Simulation summary

Calculations on Pt3Ni(11-20) [R-3m, No. 166] (4.1 Å slab) with r²SCAN yield a mean NN distance of 2.543 angstrom, a separation of the film's two opposite outermost atomic planes of 2.606 angstrom and a minimum nearest-neighbour distance of 2.303 angstrom.
With PBEsol, we obtain for hexagonal Ni3In(10-10) (9.1 Å slab) a mean NN distance of 2.456 angstrom, a separation of the film's two opposite outermost atomic planes of 7.721 angstrom and a minimum nearest-neighbour distance of 2.338 angstrom.
With r²SCAN, we obtain for the (001) surface of ScPd4As2 [P42/mnm] (10.0 Å film) a mean NN distance of 2.524 angstrom, a separation of the film's two opposite outermost atomic planes of 8.191 angstrom and a minimum nearest-neighbour distance of 2.461 angstrom.
With r²SCAN, we obtain for Ni3Si4(11-20) [R-3m, No. 166] (3.6 Å slab) a mean NN distance of 2.287 angstrom, a separation of the film's two opposite outermost atomic planes of 2.187 angstrom and a minimum nearest-neighbour distance of 2.246 angstrom.
With r²SCAN, we obtain for the (010) surface of Rh2S3 [Pbcn] (11.9 Å film) a mean NN distance of 2.300 angstrom, a separation of the film's two opposite outermost atomic planes of 11.32 angstrom and a minimum nearest-neighbour distance of 2.234 angstrom.
With r²SCAN, we obtain for Pt2Sn3(10-11) [R-3c, No. 167] (8.3 Å slab) a mean NN distance of 2.608 angstrom, a separation of the film's two opposite outermost atomic planes of 6.223 angstrom and a minimum nearest-neighbour distance of 2.589 angstrom.
With r²SCAN, we obtain for B2 LaAg(110) (15.9 Å slab) a mean NN distance of 3.172 angstrom, a separation of the film's two opposite outermost atomic planes of 13.62 angstrom and a minimum nearest-neighbour distance of 3.144 angstrom.
Calculations on the (100) surface of MgLaPdSi2 [I-4m2] (8.3 Å film) with r²SCAN yield a mean NN distance of 2.599 angstrom, a separation of the film's two opposite outermost atomic planes of 6.782 angstrom and a minimum nearest-neighbour distance of 2.343 angstrom.
With r²SCAN, we obtain for BaCaCuO3(100) [C2/m, No. 12] (6.2 Å slab) a mean NN distance of 2.142 angstrom, a separation of the film's two opposite outermost atomic planes of 3.931 angstrom and a minimum nearest-neighbour distance of 1.918 angstrom.
Calculations on Hf3AuCu2Zn3(10-10) [P-62m, No. 189] (12.0 Å slab) with r²SCAN yield a mean NN distance of 2.584 angstrom, a separation of the film's two opposite outermost atomic planes of 10.57 angstrom and a minimum nearest-neighbour distance of 2.481 angstrom.
With r²SCAN, we obtain for Y2ZnSn(001) [P2_1/m, No. 11] (7.9 Å slab) a mean NN distance of 2.863 angstrom, a separation of the film's two opposite outermost atomic planes of 6.103 angstrom and a minimum nearest-neighbour distance of 2.745 angstrom.
With r²SCAN, we obtain for YbZnSn(10-10) [P6_3mc, No. 186] (11.9 Å slab) a mean NN distance of 2.859 angstrom, a separation of the film's two opposite outermost atomic planes of 10.90 angstrom and a minimum nearest-neighbour distance of 2.747 angstrom.